crystal	theory	theoretical band gap [eV]	lab value
tetragonal thallium indium ditelluride	r2SCAN+rVV10	0.7	band gap = 0.86 eV (indirect)